stishovite (silicon dioxide)
functional: non-SCC DFTB (tight binding)
energy relative to the Ama2 structure: 162.8 meV/atom

WCu in Pm-3m
functional: EAM (force field)
remark: doubtful: the cell is unstable against strain in DFT
bulk modulus: 257 GPa